| formula | symmetry | case | method | thermoelectric power at 300 K and a carrier density of 1e+18 cm⁻³ [μV K⁻¹] | thermoelectric power at 300 K and a carrier density of 1e+19 cm⁻³ [μV K⁻¹] | thermoelectric power at 300 K and a carrier density of 1e+20 cm⁻³ [μV K⁻¹] | thermoelectric power at 300 K and a carrier density of 1e+21 cm⁻³ [μV K⁻¹] |
|---|---|---|---|---|---|---|---|
| Y2MgGe2 | P4/mbm | holes | HSE06 with spin–orbit coupling | 1 | 1 | 1 | 1 |